Computed values

Ti2AgAl3 in P63/mmc | WC | density of states within about 0.4 eV of the Fermi level 0.814 states/eV per atom | spin polarisation near the Fermi level -10.05 % | largest spin moment on one atom 0.363 μB